Crystal & Space group & Functional & Surface energy [J m-2] \\
\hline
(211) Heusler Fe₂VSi surface & - & r2SCAN meta-GGA & 2.7 \\
(010) AgZnGaTe₃ surface & Cm & r²SCAN+rVV10 & 0.4 \\